DFT results

With r2SCAN-L, we obtain for AlGeTe₃ (P-31m) a hole effective mass (harmonic mean over directions) of 0.364 m_e. With BEEF-vdW, we obtain for Ba₄S₃O (P-43m) (remark: doubtful) a hole effective mass (harmonic mean over directions) of 2.746 m_e. Calculations on rutile tin(IV) oxide with revTPSS yield a hole effective mass (harmonic mean over directions) of 1.358 m_e. Calculations on Ba₂HgO₂Br₂ (C2/m) with mBEEF (remark: doubtful) yield a hole effective mass (harmonic mean over directions) of 3.166 m_e. Calculations on CoAsP (P2₁/c) with optPBE-vdW (remark: doubtful) yield a hole effective mass (harmonic mean over directions) of 0.476 m_e. Calculations on Cs3Rb2I5 (C2/m) with LDA yield a hole effective mass (harmonic mean over directions) of 1.155 m_e. With vdW-DF-cx, we obtain for AlInB₆N₆P₂ (C2) (remark: doubtful) a hole effective mass (harmonic mean over directions) of 2.376 m_e. With r2SCAN+rVV10, we obtain for Ag₄Ta₃NbO₁₂ (Im-3m) a hole effective mass (harmonic mean over directions) of 1.584 m_e. With r2SCAN, we obtain for Li₂B₂SeS₃ (C2) a hole effective mass (harmonic mean over directions) of 0.469 m_e and an energy relative to the composition-weighted average of LiBSe₂ and LiBS₂ in their I-42d forms of 2.768 meV/atom. Calculations on a sheet of TiP₂O₆F₂ (P-3m1) (number of layers: 2) with mTASK yield a hole effective mass (harmonic mean over directions) of 1.304 m_e. Calculations on HgZn₄Te₅ (Imm2) with r2SCAN yield a hole effective mass (harmonic mean over directions) of 0.221 m_e. Calculations on YLuCl₂F₄ (I4/mmm) with r2SCAN (remark: doubtful) yield a hole effective mass (harmonic mean over directions) of 2.377 m_e. Calculations on KSnFBr₂ (P2₁/m) with LDA yield a hole effective mass (harmonic mean over directions) of 1.000 m_e. Calculations on Rb2TeAt6 (I4/m) with r2SCAN+SOC (remark: doubtful) yield a hole effective mass (harmonic mean over directions) of 0.733 m_e. With PBEsol, we obtain for BaCa4Te2Se3 (Cm) a hole effective mass (harmonic mean over directions) of 0.388 m_e, a maximum zone-centre phonon frequency ω_max of the modelled cell of 218.2 cm-1 and an energy relative to the composition-weighted average of BaCa₄Te₅ and BaCa₄Se₅ in their C2/m forms of 20.42 meV/atom. Calculations on CsRbPtBi₂ (Cmcm) with r2SCAN (remark: doubtful) yield a hole effective mass (harmonic mean over directions) of 0.981 m_e. Calculations on Al4InP3Sb2 (Imm2) with PBEsol yield a hole effective mass (harmonic mean over directions) of 0.307 m_e and an energy relative to the composition-weighted average of In₅P₃Sb₂ and Al₅P₃Sb₂ in their Imm2 forms of 12.64 meV/atom. Calculations on a sheet of Zr4S7Se (Cm) (1 layer) with r2SCAN+D3(BJ) yield a hole effective mass (harmonic mean over directions) of 0.270 m_e. With HSE06+D3(BJ), we obtain for GeSbSe₃ (R-3) a hole effective mass (harmonic mean over directions) of 0.243 m_e. Calculations on LiCuAl2Se4 (I-42m) with PBEsol+D3 (remark: doubtful) yield a hole effective mass (harmonic mean over directions) of 0.599 m_e. Calculations on a sheet of ZrTiS₄ (P2/m) (number of layers: 2) with BEEF-vdW yield a hole effective mass (harmonic mean over directions) of 0.224 m_e. With r2SCAN+rVV10, we obtain for a sheet of ZrSn2S4Se2 (C2/m) (1 layer) a hole effective mass (harmonic mean over directions) of 0.467 m_e. Calculations on Y2ScInN4 (Pmm2) with r2SCAN yield a hole effective mass (harmonic mean over directions) of 0.395 m_e. With r2SCAN+D3(BJ), we obtain for CaBiBS₄ (C2/m) (remark: doubtful) a hole effective mass (harmonic mean over directions) of 0.633 m_e.